Within r2SCAN+rVV10, RuAsTe in P2_1/c is found to have a volume per atom of 19.7 Å3/atom.
AlCaGe in P-6m2 was studied in PBEsol, where its volume per atom equals 22.2 Å3/atom.